DFT results

Q: What does Hartree-Fock give for chalcopyrite MgGeAs$_{2}$ (P = 1.5 GPa)?
A: The V/N is 24.9 Å³ per atom.

Task: estimate the vdW-DF3-opt2 result for Rb$_{2}$Pt$_{3}$Se$_{4}$ [Fmmm, #69].
Answer: hole effective mass (harmonic mean over directions) 0.547 m_e

Q: What does PET-OMAD-S (machine-learned potential) give for Ga$_{2}$Ge [C2/m, #12]?
A: The incompressibility is 61 GPa.

Task: estimate the r2SCAN result for In2Ag2SnSb [P4mm].
Answer: enthalpy of formation 0.05 eV atom⁻¹

Q: What does HSE06 give for Hg$_{2}$Mg$_{4}$SeTe$_{5}$ [P3m1, #156] (uniaxial strain ∥ [11$\bar{2}$0]: +1.6%)?
A: The computed lowest direct band-gap energy E$_{dir}$ is 0.663 eV.

Task: estimate the optPBE-vdW result for MgZnO$_{2}$ [Pmn2$_{1}$, #31] ((001) plane strained biaxially by -0.8%).
Answer: V/N 12.8 Å³ per atom

Q: What does HISS give for In$_{2}$Al$_{2}$PAs$_{3}$ [R3m, #160]?
A: The computed E$_{gap}$ is 1.63 eV.

Task: estimate the PBEsol result for ScZrTaO$_{6}$ [P4$_{2}$nm, #102].
Answer: static k value 37.4

Task: estimate the LDA result for WMoRu$_{3}$Rh$_{3}$ [Amm2, #38].
Answer: mean density of states in a window of roughly ±0.2 eV centred on E$_{F}$ 0.631 states/eV per atom

Task: estimate the SOGGA result for V$_{2}$CdCl$_{6}$ [C2/m, #12] (remark: not the ground state).
Answer: maximum site-projected spin moment 2.609 Bohr magnetons

Q: What does HISS give for WTaC2 [Pmm2]?
A: The computed E$_{gap}$ is 0.00 eV.

Task: estimate the r2SCAN result for MgSn$_{2}$ZnSe$_{4}$ [P$\bar{4}$2m, #111].
Answer: enthalpy of formation -0.56 eV atom⁻¹